At the r²SCAN molecular dynamics level, the recoil ejection of Ru from the surface of bare Ru(10-10) surface (Ru PKA (outermost, 8 Ru–Ru bonds to the surface), E_PKA = 8.388 eV at 0° to the outward normal, 0.92 nm² cell, 0 K, 1 trajectory) shows a normal kinetic energy of the Ru atom at 150.46 fs of 0.77 eV and a normal kinetic energy of the Ru atom at 198.46 fs of 0.56 eV.